P21/m Ir4Si5(001) on P-3m1 MgBr2(0001) by r²SCAN+rVV10 -> shortest distance across the interface 3.14 Å, dipole-induced potential shift at the interface 0.659 eV
F-43m GaN(110) on Pnma YScO3(100) by r²SCAN+rVV10 with HSE06 band edges -> valence band offset of GaN with respect to YScO3 1.52 eV, conduction band offset of GaN with respect to YScO3 -1.78 eV
WC-type NbN [P-6m2] by DFT (r2SCAN) -> elastic shear modulus 225 GPa, elastic modulus (E) 551 GPa; vs measured: NbN (hexagonal): Young's modulus 480 GPa; NbN (phase not stated): shear modulus 156 GPa (isotropic average)
film of ScN(100) on NaScO2(10-14) by r²SCAN+rVV10 with HSE06 band edges -> valence band offset of ScN with respect to NaScO2 2.79 eV, conduction band offset of ScN with respect to NaScO2 -2.07 eV
Zr6Re6AlSi5 [P-6] by DFT (r2SCAN) -> elastic shear modulus 131 GPa, elastic modulus (E) 327 GPa
ML PtTe2 supported on Td-WTe2 by r²SCAN+rVV10 -> W_ad (unrelaxed) 0.251 J/m^2, vertical separation d_z at the interface 3.58 Å, WF of the contact 4.73 eV, vacuum level with the sheet relative to that without it 0.0548 eV
YGe3(010)/BaS(100) stack by r²SCAN+rVV10 with HSE06 band edges (remark: this method failed a lab check: a barrier's change between two metals on one substrate) -> E_c − E_F at the interface 1.38 eV, E_F − E_v at the interface 1.68 eV
TiTe2(0001) grown on CsH(100) by r²SCAN+rVV10 -> shortest distance across the interface 3.90 Å, dipole-induced potential shift at the interface 1.79 eV